{"formula": "bare RuAl(110) surface", "case": "surface Ru atom (bonded to H, 6 Al and 4 Ru, and to 2 C of the adsorbate; 0.2 Å above the adsorbate-free surface's top heavy atom; one of 2 alike) beside reacted GaEt3 (split into C2H5Ga (on Al and Ru) and 2 × C2H5 (on Ru)), θ = 1.00 nm⁻²", "xc": "RPBE ΔSCF on r²SCAN+rVV10 geometries", "remark": "its lab check passed, but had no case like this; other products may be lower", "XPS chemical shift of Ru 3d5/2 from the substrate component [eV]": 0.45}